Compound, Space group, Case, Functional, Remark, Result
NbRh2Hg, I4/mmm, +1% biaxial strain in the (001) plane, HSE06, -, volume 15.9 A^3/atom
La2AgNiSb2, P-6m2, -, r2SCAN, -, crystal density 7.428 g/cm3; average nearest-neighbor distance 2.850 angstrom; lattice constant a 4.536 angstrom; c-axis length 8.630 angstrom; mean bond length between the Ag site and its 3 nearest neighbours 2.619 angstrom
WTiRuNi, Pmmm, -, LDA, -, electronic DOS in a window of about ±0.2 eV centered on the Fermi energy 0.936 states/eV per atom; ⟨v_F⟩ 4.150 10⁵ m/s
CaCo2SiSn, I4mm, -, r2SCAN, -, electronic DOS in a window of about ±0.2 eV centered on the Fermi energy 0.372 states/eV per atom
2H-chromium disulfide, -, +1.8% [11-20]/[0001] shear strain, LDA, -, calculated lowest direct band-gap energy E_dir 1.028 eV
InAl4As4Sb, Imm2, -, r2SCAN, -, bulk modulus B_0 68 GPa
NbW3Ru2C3, P3m1, -, LDA, -, electronic DOS in a window of about ±0.2 eV centered on the Fermi energy 0.640 states/eV per atom
Au5GaSb, P4/mmm, -, vdW-DF2, -, electronic DOS in a window of about ±0.2 eV centered on the Fermi energy 0.314 states/eV per atom
KCuC2, P4/mmm, -, SG4, -, bulk modulus B_0 34 GPa
MoCuAl4, R-3m, -, PET-MAD-S 1.6 (machine-learned potential), -, volume 16.8 A^3/atom
Na2TiCrS4, P2/m, constrained to the Na2TiCrSe4 lattice, WC, -, magnetic moment 0.50 μB/atom
MgHgZn2Se4, P3m1, -, BEEF-vdW, without LO-TO splitting, highest Γ-point phonon frequency 293 cm-1
Nb2Ni3, Immm, -, r2SCAN, -, crystal density 9.007 g/cm3; average nearest-neighbor distance 2.571 angstrom; lattice constant a 2.673 angstrom; cell parameter along the b axis 3.668 angstrom; c-axis length 13.61 angstrom; mean bond length between the Ni site and its 12 nearest neighbours 2.654 angstrom
Cd5STe4, I-4, +1.12% [001]/[110] shear strain, r2SCAN, without LO-TO splitting, highest Γ-point phonon frequency 252 cm-1
Cd7S5Te2, R3m, -, Stillinger-Weber (force field), -, isotropic shear modulus μ (Hill approximation) 31.70 GPa; Hill-averaged Young's modulus 79.76 GPa; single-crystal elastic constant C11 97.85 GPa; single-crystal elastic constant C12 33.62 GPa; single-crystal elastic constant C13 31.46 GPa; single-crystal elastic constant C33 105.6 GPa
Cd2STe, Pmn2_1, at p = 1 GPa, PET-OMAD-S (machine-learned potential), without LO-TO splitting, highest Γ-point phonon frequency 278 cm-1